Simulation summary

When L12 Mn3Ge (-0.8% biaxial strain in the (111) plane) is calculated with r²SCAN (remark: doubtful), the spin polarization P close to the Fermi level is -44.53 %.
When FeCo3Pt (space group P2_1/m, No. 11) (at 12 GPa) is calculated with r²SCAN (remark: doubtful), the spin polarization P close to the Fermi level is -56.91 %.
When VHg (space group P2_1/m, No. 11) (on the lattice of VAu) is calculated with mBEEF, the spin polarization P close to the Fermi level is -8.04 % and the largest atomic spin magnetic moment is 0.244 Bohr magnetons.
When Pt4Ni (space group I4/mmm) is calculated with GGA-PBEsol (remark: doubtful), the spin polarization P close to the Fermi level is -10.19 %.
When MgZr4Co5 (space group P4/mmm, No. 123) is calculated with MS1, the spin polarization P close to the Fermi level is 27.44 %.
We ran GGA-PBEsol on Mg2LaSmCu4 (space group P-6m2) (-0.5% uniaxial strain along [0001]) and found that its spin polarization P close to the Fermi level is 65.15 %, its largest atomic spin magnetic moment is 5.505 Bohr magnetons, its total energy per atom referenced to zero strain is 0.049 meV atom⁻¹ and its uniaxial stress (tension positive) is -0.153 GPa.
When TlPrS2 (space group R-3m) (on the lattice of KPrS2) is calculated with GGA-PBEsol, the spin polarization P close to the Fermi level is 100 % and the largest atomic spin magnetic moment is 1.898 Bohr magnetons.
We ran HSE06 on Ni2Cu3 (space group Immm, No. 71) (+2% biaxial strain in the (100) plane, other dimensions held) (remark: doubtful) and found that its spin polarization P close to the Fermi level is -25.02 %, its total energy per atom referenced to zero strain is 8.409 meV atom⁻¹ and its average in-plane stress (σ_xx + σ_yy)/2 (tensile > 0) is 5.213 GPa.
When RuCo2NiIrAl5 (space group Amm2, No. 38) is calculated with r2SCAN+rVV10, the spin polarization P close to the Fermi level is 37.56 % and the largest atomic spin magnetic moment is 0.552 Bohr magnetons.
We ran rVV10 on W2VSe4Te2 (space group P3m1, No. 156) (-1% biaxial strain in the (0001) plane) (remark: doubtful) and found that its spin polarization P close to the Fermi level is -31.86 %.